Computed values

We ran r²SCAN+U on AgPu4O12 (space group P-1) and found that its first-neighbor distance r(Pu–O) is 1.81 Å and its first-neighbor distance r(Ag–O) is 2.00 Å.

We ran r²SCAN+rVV10 on BaLa2Se3 (space group P-3m1) (remark: metallic, and in good metals electrons carry most of the heat) and found that its r²SCAN Wiedemann-Franz electronic thermal conductivity κ_el at 300 K is 17 W/(m·K), its bulk-to-shear modulus ratio is 1.91, its longitudinal sound velocity is 4.20 km s⁻¹, its shear-wave speed c_s is 2.33 km s⁻¹, its average speed of sound is 2.60 km s⁻¹, its Debye temperature T_D is 248 K and its theoretical minimum κ_L is 0.51 W/(m·K).

We ran r²SCAN+U on Sr2InNpO6 (space group P21/c) and found that its avg. Bader charge (Sr) is 1.62 e, its avg. Bader charge (In) is 1.96 e, its avg. Bader charge (Np) is 2.64 e and its avg. Bader charge (O) is -1.31 e.

We ran r²SCAN+rVV10 on La2HgI6 (space group P-31m) and found that its CBM effective mass is 8.40 m_0.

We ran DFT (r2SCAN) on Y2NiRu (space group Fm-3m) and found that its free-carrier plasma frequency is 4.07 eV, its square root of the mean-square Fermi velocity is 5.87 ×10⁵ m/s, its ρλ is 18.9 ×10⁻¹⁶ Ω m² and its transport spin polarisation is 0.0 %.

We ran DFT (r2SCAN) on CuIr2O6 (space group P42/mnm) and found that its G is 83.0 GPa, its Young's modulus of elasticity is 223 GPa, its Poisson's coefficient ν is 0.35, its crystal density is 9.70 g/cm3, its bulk modulus B is 238 GPa and its elastic anisotropy (universal index) is 3.4.

We ran r²SCAN+rVV10 on Hg2MnTi2S6 (space group C2/m) and found that its DOS at the Fermi level (SOC included) is 0.23 per eV per atom.

When YMo2SiC (space group Cmcm) is calculated with DFT (r2SCAN), the volume-normalized absorption cross section of a small nanosphere in water (400–700 nm) is 15 μm²/μm³ and the volume-normalized absorption cross section of a small nanosphere in water (700–1350 nm) is 4.5 μm²/μm³.

When Sr2ZnMoO6 (space group C2/m) is calculated with DFT (r2SCAN), the avg. Bader charge (Sr) is 1.64 e, the avg. Bader charge (Zn) is 1.40 e, the avg. Bader charge (Mo) is 2.85 e and the avg. Bader charge (O) is -1.26 e.

When MoPd6In (space group P4/mmm) is calculated with DFT (r2SCAN), the occupation n_5p per In atom is 1.9 and the centroid of the occupied In 5p PDOS (E_F = 0) is -3.99 eV.

When La3Pd7Ag2 (space group R-3m) is calculated with DFT (r2SCAN), the occupation n_5d per La atom is 2.0, the centroid of the occupied La 5d PDOS (E_F = 0) is -2.80 eV, the occupation n_4f per La atom is 0.2, the centroid of the occupied La 4f PDOS (E_F = 0) is -2.44 eV, the occupation n_4d per Pd atom is 9.3 and the centroid of the occupied Pd 4d PDOS (E_F = 0) is -2.99 eV.

When BaErAgS3 (space group C2/m) is calculated with DFT (r2SCAN), the bulk-to-shear modulus ratio is 2.03, the longitudinal sound velocity is 4.24 km s⁻¹, the shear-wave speed c_s is 2.31 km s⁻¹, the average speed of sound is 2.58 km s⁻¹, the Debye temperature T_D is 265 K and the theoretical minimum κ_L is 0.59 W/(m·K).

We ran DFT (r2SCAN) on Ra4AcIr3O12 (space group C2/m) and found that its volume per atom is 16.2 Å³ per atom.

When CoSbS (space group P213) is calculated with r²SCAN+SOC, the valence-band spin splitting is 87 meV and the spin-orbit-induced spin splitting in the conduction band is 5 meV.

We ran DFT (r2SCAN) on Zr3Pd2In3 (space group P-62m) and found that its Im ε_inter at ħω = 0.5 eV is 54, its Im ε_inter at ħω = 0.75 eV is 28, its Im ε_inter at ħω = 1 eV is 30, its Im ε_inter at ħω = 1.25 eV is 43, its Im ε_inter at ħω = 1.5 eV is 37 and its Im ε_inter at ħω = 2 eV is 22.

When Sc2MgAg (space group P4/mmm) is calculated with DFT (r2SCAN), the ⟨V_Bader⟩(Sc) is 14.8 Å³, the ⟨V_Bader⟩(Mg) is 23.1 Å³ and the ⟨V_Bader⟩(Ag) is 33.1 Å³.

When LaY3Cr4O12 (space group Pm) is calculated with r²SCAN+U, the slope of E_g versus pressure is 6.2 meV/GPa, the computed ∂E_g/∂(ln V) is -1.24 eV, the computed direct band gap deformation potential ∂E_g,dir/∂ln V is -1.40 eV, the slope of ln(magnetic moment) vs. ln(volume) is 0.25 and the bulk modulus B is 201 GPa.

When Sr2CdZnO2S2 (space group P3m1) is calculated with r²SCAN shifted to the HSE06 gap, the direct optical absorption onset E_onset at 1 μm⁻¹ is 3.24 eV, the computed absorption threshold measured from the band-gap energy is 0.04 eV, the direct optical absorption onset E_onset at 10 μm⁻¹ is 4.16 eV, the optical absorption coefficient for vertical transitions at a wavelength of 589 nm is 0.00 per μm and the η_max of an ideal 0.5 μm thick solar cell (direct transitions only) is 2.5 %.

We ran DFT (r2SCAN) on YSc4In5 (space group P4/mmm) and found that its volume per atom is 23.1 Å³ per atom.

We ran r²SCAN+rVV10 on Na2PmDyTe4 (space group P2/m) and found that its hole effective mass along the a axis is 0.39 m_0, its hole eff. mass (b direction) is 0.40 m_0 and its hole effective mass perpendicular to the ab plane is 2.1 m_0.

When NiPt2 (space group Cmcm) is calculated with DFT (r2SCAN), the Ni 3d projected DOS at the Fermi level (states/eV per Ni atom) is 1.28 and the Pt 5d projected DOS at the Fermi level (states/eV per Pt atom) is 0.70.

We ran r²SCAN+rVV10 on HgCd4Te5 (space group R3m) and found that its density-of-states mass of conduction electrons is 0.065 m_0, its 300 K effective density of conduction-band states N_C is 4.1e+17 per cm³, its energy offset of the second conduction band from the first is 0.92 eV, its hole eff. mass is 0.76 m_0, its density of states effective mass of holes is 1.4 m_0 and its N_v at 300 K is 4.2e+19 per cm³.

When Li4MgGe2S7 (space group Cc) is calculated with DFT (r2SCAN), the volume per atom is 20.6 Å³ per atom.

We ran DFT (r2SCAN) on Ca2LaRuO6 (space group Pc) and found that its occupation n_5d per La atom is 1.2, its occupied La 5d band center relative to the valence band maximum is -2.92 eV, its occupation n_4f per La atom is 0.2, its occupied La 4f band center relative to the valence band maximum is -1.99 eV, its occupation n_4d per Ru atom is 5.5 and its occupied Ru 4d band center relative to the valence band maximum is -4.05 eV.